First-principles data

r²SCAN predicts that a substitutional Rh impurity at the Hf site in monoclinic hafnium oxide has a nearest-neighbor Rh-O distance (charge state -5) of 1.96 Å and a Rh dopant offset from the lattice site at q = -5 of 1.34 Å.

HSE06 gives Rh on Zr's site in HfZrO4 (Cmmm) a nearest-neighbor Rh-O distance (charge state -5) of 1.99 Å and a Rh dopant offset from the lattice site at q = -5 of 1.31 Å.